Formula	Case	Theory	Remark	C_Q(¹⁷O) [MHz]
amorphous InGaZnO4 of low density (5.24 g/cm³)	O atom (bonded to 2 In and 2 Zn; 3.83 Å from the defect) at an O vacancy (charge +2; the missing O was bonded to 2 In and 2 Zn; nearest metals In at 2.0 Å, Zn at 2.2 Å, Zn at 2.3 Å, Ga at 3.4 Å and Ga at 3.8 Å)	LAK on r2SCAN geometries	such values missed their lab check; a learned potential made the glass; includes a lasting rearrangement of the glass; the sign means little, as η is near 1	-1.86